| Compound | Space group | Theory | Permittivity at 633 nm (ε1) | Permittivity at 633 nm (ε2) |
|---|---|---|---|---|
| La5Ni2Ga | I4/mcm | DFT (r2SCAN) | -8.0 | 21 |
| CaAgSn | P-6m2 | DFT (r2SCAN) | 20 | 23 |
| TbH2 | Fm-3m | DFT (r2SCAN) | 3.4 | 0.40 |
| Hf3Te2 | I4/mmm | r2SCAN+rVV10 | 8.0 | 9.1 |
| Fe2Co | Cmmm | DFT (r2SCAN) | -0.49 | 20 |
| IrCuZnGa | F-43m | DFT (r2SCAN) | -7.4 | 8.7 |
| TaSe2 | P63mc | r2SCAN+rVV10 | -0.60 | 4.2 |
| Cr2MnSi | Immm | DFT (r2SCAN) | 16 | 33 |
| Ca2PdGe | Amm2 | DFT (r2SCAN) | -1.1 | 16 |
| BaRu2Sn2B | P4/mmm | DFT (r2SCAN) | 3.2 | 15 |
| Ag3Au12Al | P4/mmm | DFT (r2SCAN) | -14 | 3.7 |
| Y5CuSe4 | C2/m | DFT (r2SCAN) | -2.5 | 7.5 |